First-principles data

Calculations on B_O in cubic Dy2O3 with DD-RSH-CAM yield a nearest-neighbour B–O distance, charge state +5 of 1.47 Å, a B displacement from the ideal lattice site, charge state +5 of 2.66 Å, a nearest-neighbour B–O distance, charge state +4 of 1.48 Å, a B displacement from the ideal lattice site, charge state +4 of 2.77 Å, a nearest-neighbour B–O distance, charge state +3 of 1.39 Å and a B displacement from the ideal lattice site, charge state +3 of 2.25 Å.
With r²SCAN, we obtain for B_i in YAG (Al5Y3O12) a nearest-neighbour B–O distance, charge state +3 of 1.47 Å, a nearest-neighbour B–O distance, charge state +1 of 1.37 Å and a nearest-neighbour B–O distance, charge state 0 of 1.40 Å.
Calculations on B_Ti in rutile TiO2 with DD-RSH-CAM yield a nearest-neighbour B–O distance, charge state +3 of 1.41 Å, a B displacement from the ideal lattice site, charge state +3 of 0.96 Å, a nearest-neighbour B–O distance, charge state +2 of 1.45 Å, a B displacement from the ideal lattice site, charge state +2 of 0.86 Å, a nearest-neighbour B–O distance, charge state -1 of 1.38 Å and a B displacement from the ideal lattice site, charge state -1 of 1.15 Å.
With HSE06, we obtain for B on O's site in ZrO2 [Pca21] (on the 4a site with 4 Zr + 3 O neighbours at a mean 2.35 Å) (remark: this charge state isn't settled) a nearest-neighbour B–O distance, charge state +3 of 1.46 Å, a B displacement from the ideal lattice site, charge state +3 of 1.51 Å, a nearest-neighbour B–O distance, charge state +1 of 1.50 Å, a B displacement from the ideal lattice site, charge state +1 of 1.10 Å, a nearest-neighbour B–Zr distance, charge state -3 of 2.12 Å and a B displacement from the ideal lattice site, charge state -3 of 0.11 Å.
With DD-RSH-CAM, we obtain for interstitial B in rutile GeO2 [P42/mnm] a nearest-neighbour B–O distance, charge state +3 of 1.48 Å and a nearest-neighbour B–O distance, charge state +1 of 1.48 Å.
Calculations on interstitial B in ferroelectric LiTaO3 [R3c] with HSE06 yield a nearest-neighbour B–O distance, charge state +3 of 1.35 Å, a nearest-neighbour B–O distance, charge state +1 of 1.48 Å and a nearest-neighbour B–O distance, charge state -1 of 1.41 Å.
Calculations on B_i in polar orthorhombic HfO2 [Pca21, no. 29] with DD-RSH-CAM yield a nearest-neighbour B–O distance, charge state +3 of 1.43 Å, a nearest-neighbour B–O distance, charge state +1 of 1.43 Å and a nearest-neighbour B–O distance, charge state -1 of 1.48 Å.
Calculations on B on O's site in rhombohedral YOF [R-3m] with r²SCAN (remark: this charge state isn't settled) yield a nearest-neighbour B–O distance, charge state +5 of 1.35 Å, a B displacement from the ideal lattice site, charge state +5 of 1.06 Å, a nearest-neighbour B–O distance, charge state +3 of 1.41 Å, a B displacement from the ideal lattice site, charge state +3 of 1.10 Å, a nearest-neighbour B–O distance, charge state +1 of 1.46 Å and a B displacement from the ideal lattice site, charge state +1 of 0.65 Å.
Calculations on B_i in alpha-quartz SiO2 [P3221, no. 154] with DD-RSH-CAM yield a nearest-neighbour B–O distance, charge state +3 of 1.48 Å, a nearest-neighbour B–O distance, charge state +1 of 1.29 Å, a nearest-neighbour B–O distance, charge state -1 of 1.30 Å and a nearest-neighbour B–O distance, charge state -2 of 1.43 Å.
With r²SCAN, we obtain for B_W in WO3 [P21/c, no. 14] (remark: this charge state isn't settled) a nearest-neighbour B–O distance, charge state +3 of 1.36 Å, a B displacement from the ideal lattice site, charge state +3 of 1.47 Å, a nearest-neighbour B–O distance, charge state +2 of 1.36 Å, a B displacement from the ideal lattice site, charge state +2 of 1.42 Å, a nearest-neighbour B–O distance, charge state -3 of 1.37 Å and a B displacement from the ideal lattice site, charge state -3 of 1.11 Å.
With r²SCAN, we obtain for interstitial B in HfZrO4 [P-1] (an ordered alloy) a nearest-neighbour B–O distance, charge state 0 of 1.45 Å and a nearest-neighbour B–O distance, charge state -1 of 1.50 Å.